Simulation summary

B5P4Sb [Imm2, orthorhombic] | LMBJ | orientationally averaged effective hole mass (harmonic average): 0.364 mₑ
GdInO3 (gadolinium indate) [R-3c, rhombohedral] | DFT (PBEsol) (remark: doubtful) | orientationally averaged effective hole mass (harmonic average): 1.365 mₑ
BaSbAuTe3 [P21/m, monoclinic] | DFT (r2SCAN) | orientationally averaged effective hole mass (harmonic average): 0.852 mₑ
GaInBP3 [P3m1, trigonal] | WC (remark: doubtful: the gap is so narrow that the bands may be inverted) | orientationally averaged effective hole mass (harmonic average): 0.180 mₑ
RhYLiP [F-43m, cubic] | DFT (r2SCAN) | orientationally averaged effective hole mass (harmonic average): 0.251 mₑ
Pt2Cs3FrH4 [Amm2, orthorhombic] | DFT (PBEsol) (remark: doubtful) | orientationally averaged effective hole mass (harmonic average): 1.028 mₑ
Rb2H2S [I4/mmm, tetragonal] | DFT (r2SCAN) (remark: doubtful) | orientationally averaged effective hole mass (harmonic average): 2.527 mₑ
Pt3Zr3Ge2C [I-4m2, tetragonal] | rev-vdW-DF2 | orientationally averaged effective hole mass (harmonic average): 0.272 mₑ
Sn3AsO4F3 [R3, rhombohedral] | r²SCAN+rVV10 | orientationally averaged effective hole mass (harmonic average): 3.168 mₑ
Cu2AgKBr4 [I222, orthorhombic] | DFT (r2SCAN) | orientationally averaged effective hole mass (harmonic average): 1.288 mₑ
InAgCa2Te4 [I-42m, tetragonal] | hybrid DFT (HSE06) (remark: doubtful) | orientationally averaged effective hole mass (harmonic average): 1.539 mₑ
ThMgI4Br2 [C2/m, monoclinic] | rVV10 | orientationally averaged effective hole mass (harmonic average): 1.465 mₑ | G_Hill: 6.50 GPa | Young's modulus E in the Hill approximation: 16.78 GPa | largest normal-mode wavenumber at the simulation cell's Brillouin-zone center: 258.0 cm^-1 | formation energy referenced to the P-31m phases of MgThI6 and MgThBr6: 1.807 meV per atom | Poisson's ratio from the Hill-averaged bulk and shear moduli: 0.290
Sr4PBiO [I4mm, tetragonal] | r²SCAN-L (remark: doubtful) | orientationally averaged effective hole mass (harmonic average): 0.371 mₑ
MgSnF6 (magnesium hexafluorostannate) [C2/m, monoclinic] | DFT (r2SCAN) (remark: doubtful) | orientationally averaged effective hole mass (harmonic average): 3.665 mₑ
Al4GaSb5 [I-4m2, tetragonal] | optB86b-vdW | orientationally averaged effective hole mass (harmonic average): 0.138 mₑ
BaOBr [C2/m, monoclinic] | r²SCAN+D3(BJ) (remark: doubtful) | orientationally averaged effective hole mass (harmonic average): 5.559 mₑ
ZrBi2PbO6 [R3, rhombohedral] | HLE17 | orientationally averaged effective hole mass (harmonic average): 1.080 mₑ
YScGe2O7 [C2] | mBEEF (remark: doubtful) | orientationally averaged effective hole mass (harmonic average): 2.257 mₑ
PbSn2SSeTe [I4mm, tetragonal] | GAM | orientationally averaged effective hole mass (harmonic average): 0.283 mₑ
TiSiO4 [I-4] | DFT (LDA) (remark: doubtful) | orientationally averaged effective hole mass (harmonic average): 1.605 mₑ
AuLa5S8 [I-4, tetragonal] | SCAN | orientationally averaged effective hole mass (harmonic average): 0.965 mₑ
K2H2SSe [Pm, monoclinic] | rMGGAC | orientationally averaged effective hole mass (harmonic average): 1.140 mₑ
InCd2NaSe2S2 [Fmm2, orthorhombic] | DFT (LDA) | orientationally averaged effective hole mass (harmonic average): 0.341 mₑ | formation energy referenced to the I-42m phases of NaCd2InS4 and NaCd2InSe4: 2.270 meV per atom
Zn3Mg2O5 [R3m, rhombohedral] | LDA+U | orientationally averaged effective hole mass (harmonic average): 0.852 mₑ